Simulation summary

With LC-ωPBE-D3(BJ)/SMD//B3LYP-D4, we obtain for aqueous Si-Cl scission on post-halogen-etch Si (Si(SiH3)3-Cl cluster) with F⁻ as the attacking species (1 extra explicit H2O, 1 M etchant, associative mechanism) (remark: this method missed its lab check; rough, as its top isn't a saddle; with so few waters the barrier may be far off) a ΔG‡(25 °C, largest rise from reactants or any earlier minimum) of 27.9 kJ mol⁻¹ and a per-bond log10 TST rate (rate in s⁻¹) for 1 M etchant at T = 25 °C of 7.9.
With ωB97M-V/SMD//B3LYP-D4, we obtain for the oxidative attack of aqueous HO2⁻ on the Ga–As bond of the Ga(OH)2(H2O)–AsH2 cluster model of GaAs (3 additional explicit water molecules, 1 M etchant, stepwise oxidation) (remark: this method missed its lab check; probably too high, as this functional overestimates saddles with a long O-O bond; the metal has fewer neighbors than in many solids, so may react far more easily than its film; the metal may hold too few waters; ωB97M-V's barriers on metals are below measured ones) a Gibbs energy of activation at 25 °C taken as the largest increase from the reactants or any preceding minimum on or off the reaction path of 103.0 kJ mol⁻¹.
Calculations on silicon–carbon bond scission by the OH⁻ ion in water for SiC or SiCO modeled as the cluster SiF3-CH2CH2SiH3 (associative alternative to the lowest reaction path identified, at 1 M etchant with 3 more explicit waters) with ωB97M-V/SMD//B3LYP-D4 (remark: this method missed its lab check; rough, as a constrained structure stands in for a saddle) yield a ΔG‡(25 °C, largest rise from reactants or any earlier minimum) of 147.7 kJ mol⁻¹.
With LC-ωPBE-D3(BJ)/SMD//B3LYP-D4, we obtain for Ge-Si bond breaking by H2O, with assistance from H3PO4, in the water-solvated GeH(SiH3)(OH)-SiH3 cluster model of SiGe (direct reaction in 1 M etchant without forming an adduct, 3 extra explicit solvent waters) (remark: this method missed its lab check; ωB97M-V's barriers for Ge and SiGe are far above those from measured etch rates) a ΔG‡(25 °C, largest rise from reactants or any earlier minimum) of 177.3 kJ mol⁻¹ and a per-bond log10 TST rate (rate in s⁻¹) for 1 M etchant at T = 25 °C of -18.3.
Calculations on OH⁻-mediated Ge–O cleavage of Ge(OH)3-OSiH3, a cluster model of oxidized SiGe, in aqueous solution (2 additional explicit water molecules, 1 M etchant, associative mechanism) with ωB97M-V/C-PCM//B3LYP-D4 (remark: this method missed its lab check) yield a ΔG‡(25 °C, largest rise from reactants or any earlier minimum) of 29.2 kJ mol⁻¹ and a per-bond log10 TST rate (rate in s⁻¹) for 1 M etchant at T = 25 °C of 7.7.
With DLPNO-CCSD(T)/CBS//B3LYP-D4 plus ωB97M-V/SMD solvation, we obtain for Si-O bond cleavage in Si(OH)F2-OH by HF in aqueous solution (associative alternative to the lowest reaction path identified, at 1 M etchant with 3 more explicit waters) (remark: this method missed its lab check; the vibrations don't confirm a saddle) a ΔG‡(25 °C, largest rise from reactants or any earlier minimum) of 47.4 kJ mol⁻¹.
With LC-ωPBE-D3(BJ)/SMD//B3LYP-D4, we obtain for water attack on cluster-modeled SiBN (SiF3-NHBH2) with Si-N bond rupture in aqueous solution (extra explicit H2O: 3, medium: pure water, path: associative, not the lowest found) (remark: this method missed its lab check; rough, as a constrained structure stands in for a saddle; a structure keeps a stray imaginary mode; ωB97M-V's Si-N barriers are far below those from measured etch rates) a ΔG‡(25 °C, largest rise from reactants or any earlier minimum) of 45.5 kJ mol⁻¹.
With ωB97M-V/SMD//B3LYP-D4, we obtain for Al–O bond cleavage by HBr in the aluminum silicate cluster model Al(OH)2(H2O)-OSi(OH)3 in aqueous solution (microsolvated by 3 additional H2O, c(preassociated etchant) = 1 mol/L, entering ligand first adds to the metal center) (remark: this method missed its lab check; the metal has fewer neighbors than in many solids, so may react far more easily than its film; the metal may hold too few waters; ωB97M-V's barriers on metals are below measured ones; forms with a further bridge, which can be much lower, were left out) a ΔG‡(25 °C, largest rise from reactants or any earlier minimum) of 67.4 kJ mol⁻¹ and a decadic logarithm of the Eyring–Polanyi rate per bond in s⁻¹ at 25 °C with the pre-formed etchant complex at 1 mol dm⁻³ of 1.0.
Calculations on the splitting of the Si–F bond in Si(SiH3)3–F (a cluster mimicking Si after halogen-based etching) by molecular water under aqueous conditions (model with 2 extra explicit waters, reacting associatively in pure water) with LC-ωPBE-D3(BJ)/SMD//B3LYP-D4 (remark: this method missed its lab check) yield a ΔG‡(25 °C, largest rise from reactants or any earlier minimum) of 83.2 kJ mol⁻¹ and a per-bond log10 TST rate (rate in s⁻¹) in water alone at T = 25 °C of -1.8.
Calculations on the aqueous cleavage of the Si-Si bond of Si(OH)3-Si(OH)3 (a cluster model of silicon) by HF (3 further explicit waters, etchant at 1 mol/L, associative path) with LC-ωPBE-D3(BJ)/SMD//B3LYP-D4 (remark: this method missed its lab check) yield a ΔG‡(25 °C, largest rise from reactants or any earlier minimum) of 101.2 kJ mol⁻¹ and a per-bond log10 TST rate (rate in s⁻¹) for 1 M etchant at T = 25 °C of -4.9.
Calculations on the cleavage of the Si–N bond of the silicon nitride cluster model Si(NH2)2(OH)-NHSiH3 by H3PO4 in aqueous solution (no further explicit solvent waters, etchant at 1 M, associative pathway) with LC-ωPBE-D3(BJ)/SMD//B3LYP-D4 (remark: this method missed its lab check; probably overstates the barrier, as another protonated group would leave first; ωB97M-V's Si-N barriers are far below those from measured etch rates) yield a ΔG‡(25 °C, largest rise from reactants or any earlier minimum) of 47.6 kJ mol⁻¹ and a per-bond log10 TST rate (rate in s⁻¹) for 1 M etchant at T = 25 °C of 4.5.
With r2SCAN-D4/SMD//B3LYP-D4, we obtain for Si–Si bond cleavage by water in the Si cluster model SiH2(SiH3)-SiH3 in the aqueous phase (+2 explicit H2O, pure H2O, direct, no adduct, not the lowest path found) (remark: this method missed its lab check; rough, as a constrained structure stands in for a saddle) a ΔG‡(25 °C, largest rise from reactants or any earlier minimum) of 159.5 kJ mol⁻¹.